r²SCAN gives Ge on Si's site near the interface of SiO2 on Si(001) (model 3) (1.6 Å into the amorphous SiO2 from interface 2, at a site bonded to 4 O) (remark: one site in one model; shallow levels aren't counted) a stable charge across the gap of Si of 0.00 e.